Computed values

crystal  space group  method  net spin moment [μ_B/atom]
Y2Ga3Al3(BO3)8  #1  HSE  0.00